Simulation summary

compound & system & theory & remark & specific resistance added to the clean boundary's [fΩ m²] & specific resistance [fΩ m²] & mean electron reflection probability [%] & Landauer conductance per area [×10¹⁵ S/m²] \\
\hline
Co-for-Si substitution at the (011) twin boundary of C54-TiSi$_2$ & coverage of 3.53 solute atoms per nm², with c the longest axis and a the shortest & PBEsol + Landauer transport & the same calculation in r2SCAN missed its lab check on pure metals' clean boundaries; what a magnetic solute adds depends strongly on the functional; the functionals differ on the solute's moment; may not be converged; its magnetic state is unsure & 1.14 & 1.92 & 54.0 & 0.2810 \\